Computed values

In2AlPAs2 in I-4m2, (100) surface, 6.2 Å film by SCAN+rVV10 → electron affinity 4.68 eV
ScYRb2S4, (11-20) film, ≈8 Å thick, Rb → Cs substitution at the outermost Rb sites by r²SCAN → electron affinity 1.88 eV
Bi2CuCs5 (11-20) surface in R-3m, 6.4 Å thick film by r²SCAN → electron affinity 1.22 eV
GaSrN (100) surface in P4/nmm, 5.7 Å thick film by mBEEF → electron affinity 3.33 eV
IrTaO4 (001) surface in C2/m, 12.7 Å thick film by r²SCAN → electron affinity 3.78 eV
W2SnS4Se2, neutral Sn-on-Se antisite (8-fold site) in a sheet, 27-atom cell by DFT-LDA (remark: doubtful) → electron affinity 5.19 eV
ordered CdSe0.4Te0.6 (100) surface in Imm2, 6.7 Å thick film by PBEsol+D3(BJ) → electron affinity 3.84 eV
BiCdCsBr6 (11-20) surface in P312, 10.9 Å thick film by HSE → electron affinity 3.39 eV